We ran LAK on r2SCAN geometries on an In atom (neighbours O at 2.03, 2.05, 2.17, 2.21, 2.31 and 2.47 Å; nearest metal In at 3.07 Å; 4.82 Å from the defect) at an O vacancy (charge +1; the missing O was bonded to 2 In, 1 Ga and 1 Zn; nearest metals Ga at 2.0 Å, Zn at 2.5 Å, In at 2.7 Å, In at 3.1 Å and In at 3.6 Å) in amorphous mixed oxide of indium, gallium and zinc in the atomic proportions 3:2:1 (remark: not checked against measurements; a learned potential made the glass; it may ionize in a larger cell; the isotropic part lacks core polarization; this form is never the stable one in HSE06) and found that its isotropic hyperfine constant A_iso of ¹¹⁵In is 155 MHz, its ¹¹⁵In hyperfine coupling tensor principal component (smallest in magnitude) is 152 MHz, its ¹¹⁵In hyperfine coupling tensor principal component (intermediate in magnitude) is 152 MHz and its A_max(¹¹⁵In) (hyperfine principal value of largest magnitude) is 160 MHz.

When gaseous S(O)H2 (name: dihydridooxosulfur) is calculated with ωB97M-V//ωB97X-D3(BJ), the cation relaxation energy (E_relaxed − E_neutral geometry) is -0.15 eV.